Crystal  Case  Theory  Result
ligand-exchange pathway from IrHF$_5$ + BH$_3$ to IrH$_2$F$_4$ + BH$_2$F in the gas phase  -  ωB97X-D3(BJ)  length of the new boron–fluorine bond in the second reaction product 1.32 Å; Mayer bond index for the B-F bond formed in the second product 1.21; partial atomic charge of boron in the second product (Hirshfeld method) 0.26 e
prereaction complex for the ligand exchange GaHF$_2$(g) + BH$_3$(g) → GaH$_2$F(g) + BH$_2$F(g)  multiplicity: singlet  ωB97X-D3(BJ)  r(B–F) for the bond made in the reaction 3.37 Å; Mayer bond order of the B–F bond formed in the reaction 0.00